Calculated properties

TiRuIrAl (space group P4mm) by GGA-PBEsol => lattice constant a 3.042 Å, lattice constant c 5.978 Å, density 11.05 g/cm³, mean distance to the nearest neighbour 2.601 Å, shortest distance from Ir to its first shell of neighbours 2.628 Å, longest distance from Ir to its first shell of neighbours 3.042 Å
trigonal Se, uniaxial strain ∥ [11-20]: +3%, transverse dimensions constant by PBE+D3(BJ) => lowest optical phonon at the zone centre (negative if imaginary) 119.2 cm⁻¹
thenardite (Na2SO4) (space group Fddd), (001) biaxial strain, ε = -1.5% by rSCAN => mean electron effective mass 0.53 electron masses
Sr2HfPbO6 (space group P4/mmm) by GGA-PBEsol (remark: doubtful) => hole mass (harmonic mean over directions) 0.632 m_e